compound; symmetry; functional; heat of formation [eV/atom]
trigonal Ca6N3IBr2; P-3m1; DFT (r2SCAN); -1.6
rhombohedral Ge2TeSe; R3m; rev-vdW-DF2; -0.2
monoclinic NaFePdO4; P2/m; r2SCAN+U; -1.3
orthorhombic CaB2C4; Ama2; DFT (r2SCAN); -0.3
tetragonal ScNb4C4H; I4/m; DFT (r2SCAN); -0.7
orthorhombic SrCuP3; P212121; DFT (r2SCAN); -0.6
rhombohedral Ca4YScN4; R3m; DFT (r2SCAN); -1.2
monoclinic ZnGaGeN3; P21; DFT (r2SCAN); -0.4
triclinic Rb6Er8O12(O2)3; P-1; r2SCAN0; -2.9
tetragonal V2Ru4ZnSn; P4/mmm; hybrid DFT (HSE06); -0.5
rhombohedral Cs2Pb2O3; R-3m; hybrid DFT (HSE06); -1.2
orthorhombic MgAl2As2Se; Pmn21; r2SCAN+rVV10; -0.9